DFT results

polar orthorhombic (Pca21) ZrO2 with Ge on 6.25% of the cation sites, uniform switching with polar-spacer interchange, (001) film, ε_biax = +1%, one quasirandom Zr30Ge2O64 cell by PBEsol (remark: not checked against measurements) => end-point energy difference of the switching path (final minus initial) at fixed dopant arrangement 0.0 meV per formula unit, ½ΔP on switching, c-axis component 40.4 μC/cm2
polar orthorhombic (Pca21) Hf0.5Zr0.5O2 with Ce on 6.25% of the cation sites, uniform switching with polar-spacer interchange, (001) film, ε_biax = +2%, one quasirandom Hf15Zr15Ce2O64 cell by r2SCAN+rVV10 (remark: not checked against measurements) => end-point energy difference of the switching path (final minus initial) at fixed dopant arrangement -0.2 meV per formula unit, ½ΔP on switching, c-axis component 43.7 μC/cm2
gadolinium- and titanium-doped Pca2_1 HfO2 with the two dopants on 6.25% and 3.12% of the cation sites respectively and 1.56% of the O sites vacant for charge compensation, no applied stress, Hf29Gd2TiO63 quasirandom supercell (one configuration), homogeneous reversal via polar-spacer layer interchange by PBEsol (remark: not checked against measurements) => end-point energy difference of the switching path (final minus initial) at fixed dopant arrangement 8.6 meV per formula unit, ½ΔP on switching, c-axis component 49.7 μC/cm2
polar Pca2₁ ZrO2 with cation-site fractions of 6.25% Lu and 6.25% Ta, no applied stress, Zr28Lu2Ta2O64 quasirandom supercell (one configuration), homogeneous reversal via polar-spacer layer interchange by LDA (remark: not checked against measurements) => end-point energy difference of the switching path (final minus initial) at fixed dopant arrangement -1.0 meV per formula unit, ½ΔP on switching, c-axis component 56.5 μC/cm2